Computed values

HSE06 hybrid DFT gives Mo3WO12 [Pm] a computed bandgap energy of 0.00 eV.
r2SCAN meta-GGA gives Pb3Sb4O13 [R3m] a shear modulus μ of 84 GPa and an elastic modulus (E) of 210 GPa.
DFT (PBE) gives LaB3O6 (lanthanum metaborate) [R3] (spin polarisation off) a crystallographic density D_x of 4.97 g/cm^3 and a cohesive energy (E_coh) of 6.89 eV/atom. Measurements on LaB3O6 (monoclinic, C2/c) find a density of 4.18 g/cm³ (single crystal).
HSE06 under pressure (with r2SCAN+rVV10's cells and pressures) gives NaK2Se2Br [P63/mmc] a HSE06 band gap volume deformation potential of -0.74 eV and a volume deformation potential a_V of the smallest direct HSE06 gap of -0.74 eV.
r2SCANh gives CaCuO2Br [I4mm] a computed bandgap energy of 0.00 eV.
r2SCAN+rVV10 gives GeC3F [P-3m1] an average volume per atom of 15.1 A^3/atom.
r2SCAN meta-GGA gives SrAg2GeSe4 [I222] a crystallographic density D_x of 5.57 g/cm^3, an energy above the convex hull of competing phases of -8 meV per atom and a cohesive energy (E_coh) of 3.49 eV/atom.
r2SCAN meta-GGA gives NaAgPO4 [Pccm] a largest site-resolved magnetic moment of 0.39 Bohr magnetons, a volume magnetization μ_0M of 0.00 T and an energy of the lowest non-ferromagnetic order relative to the ferromagnetic state of -60.5 meV per magnetic atom.
r2SCAN meta-GGA gives MoMgKF6 [Pmma] a computed bandgap energy of 2.90 eV.
r2SCAN0 predicts that Na3AlF6 (sodium hexafluoroaluminate) [Fm-3m] has a computed E_g^dir of 9.76 eV, a crystallographic density D_x of 2.92 g/cm^3 and an energy above the convex hull of competing phases of 70 meV per atom. Experiment gives it a density of 2.77 g/cm³ (cubic, high-temperature phase, stable above 565 C).
r2SCAN meta-GGA gives BiRbO3 [P3] a computed bandgap energy of 1.28 eV.
r2SCAN meta-GGA gives ScZrAl4 [P63mc] a crystallographic density D_x of 3.81 g/cm^3, an energy above the convex hull of competing phases of 11 meV per atom, a cohesive energy (E_coh) of 4.57 eV/atom and a DOS(E_F) of 0.42 per eV per atom.